{"formula": "O2/Rh(211) precovered with hfac at a density of 1.7 nm⁻²", "case": "1.78 nm² cell, hfac: hexafluoroacetylacetonate", "xc": "optB88-vdW//rev-vdW-DF2", "remark": "the same calculation in rev-vdW-DF2 missed its lab check on clean surfaces; an adsorbed state may be short-lived; it may split as it lands; the layer has a lower arrangement that the search missed; the search may have missed a lower arrangement of the layer; the clean surface's cell may differ in width", "change in adsorption energy from the clean surface (positive if weaker) [eV]": 0.18}
{"formula": "SiH3N(CH3)2 adsorbed on Si-terminated IrSi(011) (axes b < a < c) precovered with 7.6 Si per nm²", "case": "1.57 nm² cell", "xc": "rev-vdW-DF2", "remark": "this method missed its lab check on clean surfaces; a pose with a barely broken bond is lower; an adsorbed state may be short-lived; it may split as it lands", "change in adsorption energy from the clean surface (positive if weaker) [eV]": 0.51}
{"formula": "chd adsorbed on Ru(0001) precovered with 1.9 (Cp) per nm²", "case": "1.59 nm² cell, chd: 1,3-cyclohexadiene", "xc": "RPBE//rev-vdW-DF2", "remark": "the same calculation in rev-vdW-DF2 missed its lab check on clean surfaces; the clean surface's cell may differ in width", "change in adsorption energy from the clean surface (positive if weaker) [eV]": 0.65}
{"formula": "SiH2I2 on F-precovered (12.3 F/nm²) Ru/Si-terminated CsCl-type RuSi(110)", "case": "slab cell with a surface area of 0.97 nm²", "xc": "RPBE//rev-vdW-DF2", "remark": "the same calculation in rev-vdW-DF2 missed its lab check on clean surfaces; the surface itself rearranges; the layer rearranges into a lower form than its reference; an adsorbed state may be short-lived; it may split as it lands; the layer has a lower arrangement that the search missed; may include a further rebuilding of the surface; it binds differently on the clean surface", "change in adsorption energy from the clean surface (positive if weaker) [eV]": 1.45}
{"formula": "Ir(C2H4)2(acetylacetonato) complex on Ir(211) pre-dosed with 7.7 NH per nm²", "case": "1.82 nm² cell, acac: acetylacetonate", "xc": "RPBE//rev-vdW-DF2", "remark": "the same calculation in rev-vdW-DF2 missed its lab check on clean surfaces; it may split as it lands; it binds differently on the clean surface", "change in adsorption energy from the clean surface (positive if weaker) [eV]": 0.94}
{"formula": "SiH3Cl* on Co/Si-terminated CoSi(100) precovered with 8.5 Cl*/nm²", "case": "slab cell with a surface area of 1.17 nm²", "xc": "r2SCAN+rVV10//rev-vdW-DF2", "remark": "the same calculation in rev-vdW-DF2 missed its lab check on clean surfaces; the surface itself rearranges; an adsorbed state may be short-lived; it may split as it lands; the slab's lower magnetic state isn't used; it binds differently on the clean surface", "change in adsorption energy from the clean surface (positive if weaker) [eV]": 1.50}
{"formula": "atomic N adsorbed on Mo(110) precovered with 1.7 ethylbenzene per nm²", "case": "1.75 nm² cell, PhEt: ethylbenzene", "xc": "optB88-vdW//rev-vdW-DF2", "remark": "the same calculation in rev-vdW-DF2 missed its lab check on clean surfaces; the search may have missed a lower arrangement of the layer; the clean surface's cell may differ in width", "change in adsorption energy from the clean surface (positive if weaker) [eV]": -0.09}
{"formula": "SiH3CH3 adsorbate on the Si termination of NbSi2(10-12) with an existing CH3 adlayer (7.8 CH3 nm⁻²)", "case": "slab cell with a surface area of 1.53 nm²", "xc": "r2SCAN+rVV10//rev-vdW-DF2", "remark": "the same calculation in rev-vdW-DF2 missed its lab check on clean surfaces; the surface itself rearranges; may include a further rebuilding of the surface; it binds differently on the clean surface", "change in adsorption energy from the clean surface (positive if weaker) [eV]": 0.68}
{"formula": "Ni(dmap)2 adsorbed on Ni/Si-terminated NiSi(111) precovered with 10.4 O per nm²", "case": "1.54 nm² cell, dmap: 1-dimethylamino-2-propoxide", "xc": "RPBE//rev-vdW-DF2", "remark": "the same calculation in rev-vdW-DF2 missed its lab check on clean surfaces; the surface itself rearranges; the layer rearranges into a lower form than its reference; an adsorbed state may be short-lived; the layer has a lower arrangement that the search missed; may include a further rebuilding of the surface; the clean surface was searched harder than the layer; it binds differently on the clean surface", "change in adsorption energy from the clean surface (positive if weaker) [eV]": 1.40}
{"formula": "MoO2Br2 adsorbed on Si-terminated tetragonal MoSi2(112) precovered with 6.5 CH3 per nm²", "case": "1.24 nm² cell", "xc": "rev-vdW-DF2", "remark": "this method missed its lab check on clean surfaces; the surface itself rearranges; the layer rearranges into a higher form than its reference, and a lower one may exist; it may split as it lands; an adsorbed state may be short-lived; the layer has a lower arrangement that the search missed; may include a further rebuilding of the surface", "change in adsorption energy from the clean surface (positive if weaker) [eV]": 1.54}
{"formula": "SiH3N(CH3)2 adsorbed on the Br-precovered (6.4 nm⁻²), Si-terminated (112) surface of tetragonal WSi2", "case": "slab cell with a surface area of 1.24 nm²", "xc": "optB88-vdW//rev-vdW-DF2", "remark": "the same calculation in rev-vdW-DF2 missed its lab check on clean surfaces; the surface itself rearranges; the layer has a lower arrangement that the search missed; it binds differently on the clean surface", "change in adsorption energy from the clean surface (positive if weaker) [eV]": 0.76}
{"formula": "atomic H adsorbed on Al-terminated θ-CuAl2(001) precovered with 10.9 H per nm²", "case": "slab cell with a surface area of 1.83 nm²", "xc": "r2SCAN+rVV10//rev-vdW-DF2", "remark": "the same calculation in rev-vdW-DF2 missed its lab check on clean surfaces; the clean surface's cell may differ in width", "change in adsorption energy from the clean surface (positive if weaker) [eV]": 0.30}